DFT results

Calculations on Fm-3m copper(110) grown on Pnma InSbS3(001) with r²SCAN+rVV10 (remark: this method failed a lab check: work of separation) yield a work of separation W_sep of 1.33 J/m^2.
With r²SCAN+rVV10, we obtain for R-3m KYS2(0001) on P21/c BaO2H2(001) a work of separation W_sep of 0.973 J/m^2 and a minimum interfacial distance of 2.39 Å.
With r²SCAN+rVV10, we obtain for P4/mmm titanium aluminide (101) grown on Pmn21 tungsten ditelluride (001) a work of separation W_sep of 0.967 J/m^2, a minimum interfacial distance of 2.68 Å and a contact potential difference of -0.279 eV.
With r²SCAN+rVV10, we obtain for P-6m2 tungsten mononitride (0001) grown on Fm-3m palladium(111) a work of separation W_sep of 6.17 J/m^2, a minimum interfacial distance of 2.70 Å and a contact potential difference of 0.139 eV.